Calculated properties

Crystal  System  Theory  Binding energy of occupied level 7, counted from the highest, with levels of like energy grouped [eV]  Binding energy of occupied level 8, counted from the highest, with levels of like energy grouped [eV]  Binding energy of occupied level 9, counted from the highest, with levels of like energy grouped [eV]  Binding energy of occupied level 10, counted from the highest, with levels of like energy grouped [eV]  Binding energy of occupied level 11, counted from the highest, with levels of like energy grouped [eV]  Binding energy of occupied level 12, counted from the highest, with levels of like energy grouped [eV]
gaseous SiEt(NMe2)3  name: tris(dimethylamino)(ethyl)silane  G0W0@ωB97X-D3(BJ)//ωB97X-D3(BJ)  12.3  12.7  13.0  13.6  14.4  14.6